Formula & Space group & Case & Theory & Remark & E$_f$ [eV/atom] \\
\hline
tetragonal ordered In$_{0.75}$Ga$_{0.25}$Se & I422 & - & PBE & doubtful: it includes the strain energy of another functional's geometry & -0.39 \\
monoclinic SnGeBi$_4$S$_8$ & C2/m & - & RPBE & doubtful: it includes the strain energy of another functional's geometry & -0.25 \\
cubic TaPt$_3$ & Pm$\bar{3}$m & - & PBEsol & - & -0.55 \\
monoclinic ordered Sc$_{0.75}$In$_{0.25}$N & C2/m & C2/m order with 46% unlike pairs & PBEsol & - & -1.47 \\